DFT results

We ran PBEsol ΔSCF on r2SCAN+rVV10 geometries on a surface Hf atom (bonded to 5 O and F, and to O of the adsorbate; 3.3 Å below the adsorbate-free surface's top heavy atom) beside reacted HCOOH (split into CHO2 (on Hf) and H (on O)) on F-terminated amorphous HfO<sub>2</sub> (6.7 F nm⁻²) (surface coverage 0.84 nm⁻²) (remark: its lab check passed, but had no case like this; one small patch, and a learned potential made the glass; the surface is metastable, as it has a lower form; other products may be lower; less sure for a transition metal in a compound) and found that its Hf 4f7/2 BE shift from the substrate signal is 0.60 eV.